Calculated properties

formula & symmetry & system & functional & net spin on all the Ag atoms [electrons] & net spin on all the C atoms [electrons] \\
\hline
C & Fd-3m & Ag on C's site, charge -1, spin 1, about C3v symmetry & r²SCAN on HSE06 geometries & 0.39 & 1.61 \\